DFT results

r2SCAN meta-GGA predicts that Ta6Fe5Ru in Cmmm has an electronic density of states at the Fermi level N(EF) of 0.63 per eV per atom. r2SCAN meta-GGA gives BaMg₈Al₄ in I4/mmm an electronic density of states at the Fermi level N(EF) of 0.37 per eV per atom.